crystal, method, remark, barrier to pass through the sheet from where it lands [eV]
"one In atom on free-standing pristine monolayer 1H-MoS₂, at 6% biaxial tension", rev-vdW-DF2 on r2SCAN+rVV10 geometries, not checked against measurements, 3.67
one In adatom on freestanding perfect h-BN monolayer with the in-plane lattice expanded by 6% biaxially, RPBE on r2SCAN+rVV10 geometries, not checked against measurements, 6.99